Computed values

crystal & case & method & remark & oxygen partial atomic charge (IAO scheme, ground state) [e] \\
\hline
Si(001) with an overlayer of Al₂O₃ & O atom (bonded to 1 Si at 1.61 Å and 1 Al at 1.76 Å with an angle of 131°; 3.0 Å from the defect's centre; 0.2 Å into the amorphous Al2O3 from the interface) at a Si dangling bond (backed by two Si and one O) with P in place of the Si (charge -1; spin moment 1 μB; 0.8 Å into the Si from the interface) in a stack & HSE06 hybrid DFT & one small model of the interface; includes a wider rearrangement of the stack & -0.93 \\
monoclinic HfO₂(001) slab supported on non-crystalline SiO₂ & O atom (bonded to 4 Hf at 2.14 to 2.31 Å; 2.3 Å from the defect's centre; 5.2 Å into the monoclinic HfO2 from the interface) at an O vacancy (charge +1; spin moment 1 μB; 5.9 Å into the monoclinic HfO2 from the interface) in a stack & HSE06 hybrid DFT & one small model of the interface & -0.81 \\